When hexagonal Sc$_3$RuGa$_3$Ge$_2$ in No. 189 is calculated with r2SCAN, the ε$_2$ at 3 eV excluding the intraband (Drude) term is 23 and the ε$_2$ at 5 eV excluding the intraband (Drude) term is 10.